{"compound": "Pd2Ta", "space_group": "Immm", "system": "Ni_Pd center, 1 in 18", "method": "optPBE-vdW", "remark": "doubtful: it includes the strain energy of another functional's geometry", "substitutional energy [eV]": 0.41}
{"compound": "ruthenium(III) iodide (RuI3)", "space_group": "P63/mcm", "method": "GAM", "DOS within ~0.4 eV of EF [states/eV per atom]": 0.964}